{"compound": "Y2ThC2Br2", "space_group": "#166", "method": "HSE06+D3", "calculated band gap Eg [eV]": 0.35}
{"compound": "imiterite (Ag2HgS2)", "space_group": "P21/c", "method": "DFT-HSE06", "calculated band gap Eg [eV]": 1.45}
{"compound": "ordered K0.5Li0.5GaSb", "space_group": "#156", "method": "DFT-HSE06", "calculated band gap Eg [eV]": 0.76}
{"compound": "Sr3As2O3Te3", "space_group": "#160", "method": "DFT-HSE06", "calculated band gap Eg [eV]": 1.23}
{"compound": "Ca5P3H", "space_group": "#193", "method": "DFT-HSE06", "calculated band gap Eg [eV]": 1.33}
{"compound": "AgHg2AsBr2", "space_group": "#33", "method": "DFT-r2SCAN", "calculated band gap Eg [eV]": 0.70}
{"compound": "gallium selenide (GaSe)", "space_group": "#164", "method": "DFT-HSE06", "calculated band gap Eg [eV]": 1.64, "experimental value": "GaSe (layered): band gap = 2.05 eV"}
{"compound": "barium titanium oxide (BaTiO3)", "space_group": "#36", "method": "DFT-HSE06", "calculated band gap Eg [eV]": 3.54, "experimental value": "BaTiO3 (tetragonal perovskite): band gap = 3.2 eV (approximate value)"}
{"compound": "Rb3BP2", "space_group": "Immm", "method": "DFT-HSE06", "calculated band gap Eg [eV]": 2.23}
{"compound": "SnS", "space_group": "P21/m", "method": "vdW-DF-cx", "calculated band gap Eg [eV]": 0.17, "experimental value": "SnS (α, herzenbergite): band gap = 1.1 eV (bulk)"}
{"compound": "copper gallium bromide (CuGaBr4)", "space_group": "#112", "method": "DFT-r2SCAN", "calculated band gap Eg [eV]": 2.01}
{"compound": "intermetallic Ra2Bi", "space_group": "#139", "method": "r2SCAN+rVV10", "calculated band gap Eg [eV]": 0.00}